Computed values

With DFT (PBEsol), we obtain for Zn and Si co-doped wurtzite Al0.75Sc0.25N (4.17% and 4.17% of cation sites, respectively) (0 GPa, Al32Sc12Si2Zn2N48 quasirandom supercell, single configuration) (remark: the same calculation in r2SCAN+rVV10 missed its lab check) a high-frequency relative permittivity ε_∞ perpendicular to c of 5.29 and a high-frequency relative permittivity ε_∞ along c of 5.57.
With rev-vdW-DF2, we obtain for the dissociation of adsorbed CH3OH to adsorbed CH3 and OH on Sc/Si-terminated ScSi(010) (c < a < b setting) a r(C···O) of the scissile bond in the transition structure of 1.90 Å, a transition-state imaginary-mode wavenumber with immobile slab atoms, sign dropped of 502 cm-1, a net adsorbate charge at the transition state from Bader analysis of -0.56 e and a zero-point energy correction to the forward activation energy of -0.14 eV.